First-principles data

[r²SCAN+rVV10//rev-vdW-DF2] elementary step CCHCHC(O)CHC* + * → CCHC(O)CHCC* + H* on Mo(110) (remark: not checked against measurements): reaction energy (each species adsorbed separately) = -0.15 eV
[optB88-vdW//rev-vdW-DF2] reaction tmm* → CH2C(CH)CH2* + H* on Al-terminated RuAl(100), tmm: trimethylenemethane (remark: not checked against measurements): reaction energy (each species adsorbed separately) = 0.68 eV
[optB88-vdW//r²SCAN+rVV10] bare Ru(0001) slab, reaction Hf(NO3)4 → HfN4O12* (with its ring open) at a full inhibitor layer of aniline (bound by aniline → C6H6N* + ½ H2; 1.9 per nm²), less one molecule per cell,, 1.57 nm² cell (remark: not checked against measurements; other bonds change too): reaction energy (from the separated reactants to the adsorbed products) = -7.06 eV
[rev-vdW-DF2] H atom transfer from adsorbed SiH3CH3 to the Si-terminated (112) surface of tetragonal MoSi2, leaving SiH2CH3* (remark: not checked against measurements): reaction energy (each species adsorbed separately) = -1.07 eV
[optB88-vdW//rev-vdW-DF2] elementary step HCOO* + * → HCO* + O* on Co(0001) (remark: not checked against measurements): reaction energy (each species adsorbed separately) = 0.22 eV
[optB88-vdW//rev-vdW-DF2] decomposition of chemisorbed or physisorbed TiI2 to surface-bound TiI and I on N/Ti-terminated TiN(100) (remark: this method puts whole depositions too far uphill): reaction energy (each species adsorbed separately) = 1.13 eV
[optB88-vdW//rev-vdW-DF2] elementary step SiHCl* + * → SiH* + Cl* on W(110) (remark: not checked against measurements): reaction energy (each species adsorbed separately) = -0.83 eV
[HSE06-D3(BJ)//r²SCAN+rVV10] dimer-reconstructed Si(100)-(2×1) surface with each dimer atom capped by one I, etch step (*Si)2(*SiI)SiI + I(g) → (*Si)2SiI2 + *SiI• (I• breaking the Si-Si dimer bond), 1.18 nm² cell (remark: not checked against measurements; a ligand bridges two atoms, which the equation doesn't show; includes the strain of a crowded layer; its electronic state is in doubt; without the halogen atom's spin-orbit coupling): reaction energy (from the separated reactants to the product) = 0.74 eV
[r²SCAN on r²SCAN+rVV10 geometries] amorphous Al2O3 network, reaction Al-O + HBr → Al-Br + H-O of one molecule with one Al-O bond, mean over 3 typical bonds (remark: the same calculation in r2SCAN+rVV10 missed its lab check on reaction energies; a learned potential made the glass; the search is unsure in glasses with a metal; many such bonds gave no path; at some sites the attacked bond doesn't fully break): reaction energy (from the free gas and the empty glass, negative if favourable) = 2.86 eV
[RPBE//rev-vdW-DF2] scission of surface-bound CH3C(CH)NC into surface-bound CH3CCH and CN on the Co/Si termination of CoSi(100) (remark: not checked against measurements): reaction energy (each species adsorbed separately) = 0.35 eV
[r²SCAN+rVV10] Cu2O(100) with 5.6 bridging OH per nm² (a model of copper's native oxide), reaction [C5H7O2]* + MoCl5 → Cl* + [C5H7O2]MoCl4* at a full inhibitor layer of acetylacetone (enol) (bound by Hacac + OH* → C5H7O2* + H2O; 2.8 per nm²), less one molecule per cell,, 1.43 nm² cell (remark: not checked against measurements; its electronic state is in doubt; other bonds change too): reaction energy (from the separated reactants to the adsorbed products) = -1.35 eV
[RPBE//rev-vdW-DF2] *AlH2(CH3) → *AlH(CH3) + *H on Al3Ti(110) (Al-terminated) (remark: this method puts whole depositions too far uphill): reaction energy (each species adsorbed separately) = 0.12 eV
[r²SCAN+rVV10//rev-vdW-DF2] CH2C(CH2)O* + O* → CH2C(CH)O* + OH* step on the (111) surface of Cu (remark: not checked against measurements): reaction energy (each species adsorbed separately) = 0.45 eV
[HSE06-D3(BJ)//r²SCAN+rVV10] pseudomorphic Si0.25Ge0.75(001)-2×1 on the Si lattice (−3.0% strain), with co-adsorbed H on sites surrounding the reaction site, reaction Cl* + H* → HCl(g) (recombinative desorption) at the two atoms of one dimer (Si-Cl and Si-H), 2.36 nm² cell (remark: not checked against measurements; one random arrangement of the alloy): reaction energy (to the separated products) = 2.98 eV
[optB88-vdW//rev-vdW-DF2] dissociation of adsorbed CH2C(CH)N into CH2CCH* and N* on Al-terminated θ-CuAl2(001) (remark: not checked against measurements; the surface itself rearranges): reaction energy (each species adsorbed separately) = -0.69 eV
[optB88-vdW//r²SCAN+rVV10] β-phase Si3N4(0001) covered by 6.0 OH and 6.0 NH per nm², reaction O-H* + Ru(tmm)(CO)3 → O-Ru(CO)3(tmm·H)* (Ru(tmm)(CO)3 = tricarbonyl(trimethylenemethane)ruthenium) at a full inhibitor layer of (dimethylamino)trimethylsilane (bound by SiMe3(NMe2) + H* → SiC3H9* + C2H7N; 2.0 per nm²), 1.50 nm² cell (remark: not checked against measurements; the slab has a lower form): reaction energy (from the separated reactants to the adsorbed products) = 1.55 eV